Fe2Al [P-3m1] by GGA-PBEsol -> unit-cell edge length a 4.005 Å, cell length c 2.545 Å, calculated density 6.514 g/cm3, mean nearest-neighbour distance 2.431 Å, closest atom–atom distance 2.393 Å
Nb2AsP [P1] by r²SCAN -> unit-cell edge length a 3.388 Å, lattice parameter b 6.272 Å, cell length c 6.815 Å
orthorhombic FeGe8Y4 [No. 25] by r²SCAN -> unit-cell edge length a 3.951 Å, lattice parameter b 4.111 Å, cell length c 16.45 Å
tetragonal AgAlGeO4 [No. 82], Pb-for-Al substitution (Pb_Al), 1 in 5 by r²SCAN -> unit-cell edge length a 5.125 Å, cell length c 7.936 Å, mean dopant-site bond length (CN = 4) 2.195 Å, change in cell volume per atom 4.072 %
trigonal Al3GaN2P2 [No. 156], Zn-for-Ga substitution (Zn_Ga), 1 in 4 by r²SCAN -> unit-cell edge length a 3.471 Å, cell length c 11.67 Å, mean dopant-site bond length (CN = 4) 2.124 Å, change in cell volume per atom -0.755 %
PbCd3Se4 [Pm] by r²SCAN -> unit-cell edge length a 7.480 Å, lattice parameter b 4.352 Å, cell length c 7.560 Å, angle between the a and c axes of the conventional cell 97.23 °
tetragonal IrNb5Rh4 [No. 123] by r²SCAN -> unit-cell edge length a 2.851 Å, cell length c 19.28 Å, calculated density 11.32 g/cm3, mean nearest-neighbour distance 2.787 Å, closest atom–atom distance 2.783 Å
orthorhombic AsBi3S6 [No. 36] by HSE -> unit-cell edge length a 10.89 Å, lattice parameter b 13.70 Å, cell length c 7.086 Å
tetragonal CuIrRu [No. 129] by r²SCAN -> unit-cell edge length a 2.695 Å, cell length c 10.87 Å, calculated density 15.01 g/cm3, mean nearest-neighbour distance 2.580 Å, closest atom–atom distance 2.491 Å
monoclinic Eu2S4Si [No. 11], Lu-for-Eu substitution (Lu_Eu) (site 2 of 2), 12.5% Lu by GGA-PBEsol -> unit-cell edge length a 6.418 Å, lattice parameter b 6.370 Å, cell length c 7.736 Å, mean dopant-site bond length (CN = 6) 2.838 Å, change in cell volume per atom -3.316 %
tetragonal AlFe2Si [No. 123] by r²SCAN -> unit-cell edge length a 2.778 Å, cell length c 5.580 Å
tetragonal Al3InSb4 [No. 121] by r²SCAN -> unit-cell edge length a 6.268 Å, cell length c 12.52 Å
rhombohedral As4Ga7P3 [No. 146], Bi-for-As substitution (Bi_As) (site 2 of 2), 1 in 8 by r²SCAN -> unit-cell edge length a 10.51 Å, cell length c 9.729 Å, mean dopant-site bond length (CN = 4) 2.643 Å, change in cell volume per atom 2.419 %
PdNiGe [P4/nmm], Mg substituting for Ni, 1 in 8 by r²SCAN -> unit-cell edge length a 3.651 Å, cell length c 6.240 Å, mean dopant-site bond length (CN = 8) 2.574 Å, change in cell volume per atom 2.701 %
orthorhombic Au3Mg2SnSr3 [No. 38] by r²SCAN -> unit-cell edge length a 4.328 Å, lattice parameter b 13.73 Å, cell length c 8.007 Å, calculated density 7.129 g/cm3, mean nearest-neighbour distance 2.997 Å, closest atom–atom distance 2.808 Å
monoclinic BaGa2GeIn [No. 5], Sn-for-Ge substitution (Sn_Ge), 1 in 5 by r²SCAN -> unit-cell edge length a 6.848 Å, lattice parameter b 10.67 Å, cell length c 4.804 Å, mean dopant-site bond length (CN = 5) 2.877 Å, change in cell volume per atom 1.849 %
orthorhombic La2Pd4Sb3Sc [No. 21], Y-for-La substitution (Y_La), 1 in 6 by r²SCAN -> unit-cell edge length a 6.289 Å, lattice parameter b 6.291 Å, cell length c 11.40 Å, mean dopant-site bond length (CN = 17) 3.537 Å, change in cell volume per atom -0.720 %
tetragonal LaSb2Ti [No. 129] by r²SCAN -> unit-cell edge length a 4.305 Å, cell length c 11.53 Å, calculated density 6.690 g/cm3, mean nearest-neighbour distance 3.009 Å, closest atom–atom distance 2.833 Å
trigonal AgAl4Cu [No. 156] by r²SCAN -> unit-cell edge length a 2.824 Å, cell length c 13.36 Å
tetragonal Fe5Sb4 [No. 87] by GGA-PBEsol -> unit-cell edge length a 9.232 Å, cell length c 3.612 Å, calculated density 8.267 g/cm3, mean nearest-neighbour distance 2.497 Å, closest atom–atom distance 2.438 Å
monoclinic MgPb3S4 [No. 12], Ga-for-Mg substitution (Ga_Mg), 1 in 6 by GGA-PBEsol -> unit-cell edge length a 6.991 Å, lattice parameter b 4.039 Å, cell length c 26.87 Å, mean dopant-site bond length (CN = 6) 2.740 Å, change in cell volume per atom 0.138 %
SrWO4 [C2/c], Ag substituting for Sr, 1 in 4 by r²SCAN -> unit-cell edge length a 7.536 Å, lattice parameter b 11.70 Å, cell length c 5.409 Å, mean dopant-site bond length (CN = 8) 2.546 Å, change in cell volume per atom -2.945 %
Pt2CuIn [P4/mmm] by r²SCAN -> unit-cell edge length a 4.042 Å, cell length c 3.788 Å, mean nearest-neighbour distance 2.769 Å, mean separation ⟨d⟩ between indium and its 12 closest neighbors 2.799 Å
rhombohedral B2O6SnTi [No. 148], Zr-for-Ti substitution (Zr_Ti), 1 in 4 by HSE (remark: doubtful: the cells may differ in a second way, such as a distortion that only some of them made, so their differences needn't come from the stated change) -> unit-cell edge length a 4.973 Å, cell length c 16.80 Å, change in cell volume per atom 6.024 %